According to r2SCAN+rVV10, TaPdSe5 [Cmcm] has an electric field gradient V$_{zz}$ at Ta of -6.85 ×10²¹ V/m², a (V$_{xx}$ − V$_{yy}$)/V$_{zz}$ at the Ta site of 0.47, an absolute value of eQV_zz/h at the tantalum nucleus of 525 MHz and a frequency of the uppermost Ta NQR line of 110 MHz. At the r2SCAN+rVV10 level, La$_2$CuScTe$_5$ [Cmc2$_1$, No. 36] shows a Bader partial charge averaged over La sites of 1.71 e, a Bader partial charge averaged over Cu sites of 0.13 e, a Bader partial charge averaged over Sc sites of 1.65 e and a Bader partial charge averaged over Te sites of -1.04 e. According to DFT (r2SCAN), SrPtGa$_2$ [Cmcm, No. 63] has a heat of formation of -0.81 eV per atom. According to r2SCAN shifted to the HSE06 gap, Sr$_3$P$_{14}$ [P2$_1$/c, No. 14] has a computed excess of the optical onset over the energy gap of 0.07 eV, a direct absorption onset at α = 10 μm⁻¹ of 2.82 eV, a 589 nm absorption coefficient due to k-conserving transitions of 0.00 per μm and an ideal PCE at 0.5 μm absorber thickness (direct transitions only) of 10.1 %. At the DFT (r2SCAN) level, TlAg$_2$AlF$_6$ [R$\bar{3}$, No. 148] shows a conduction-band effective mass of 0.73 m_0. According to r2SCAN+rVV10, RbNiNpS$_3$ [P2$_1$/m, No. 11] has a maximum spin moment within an atomic sphere of 3.15 μ_B. According to r2SCAN+rVV10, K$_3$OBr [P4/mbm, No. 127] has an energy above the convex hull of 3 meV atom⁻¹, a cohesive energy (E$_{coh}$) of 2.94 eV per atom and a calculated density of 2.59 g cm⁻³. At the r2SCAN+rVV10 level, RhTc2O8 [C2/m] shows an energy above the convex hull of 58 meV atom⁻¹, a cohesive energy (E$_{coh}$) of 5.12 eV per atom and a calculated density of 5.09 g cm⁻³. According to r2SCAN+rVV10, C$_9$H$_{16}$O$_4$ [P$\bar{1}$, No. 2] has an elastic constant C$_{45}$ of -2.3 GPa, an elastic constant C$_{46}$ of 0.7 GPa and an elastic constant C$_{56}$ of 2.5 GPa. At the DFT (r2SCAN) level, PrNiGe2 [Cmcm] shows a bulk modulus of 104 GPa. According to DFT (r2SCAN), gadolinium fluoride sulfate (Gd(SO$_4$)F) [Pnma, No. 62] has a bulk modulus of 103 GPa. At the DFT (r2SCAN) level, Cu$_2$NiSe$_4$ [P$\bar{1}$, No. 2] shows a heat of formation of -0.19 eV per atom.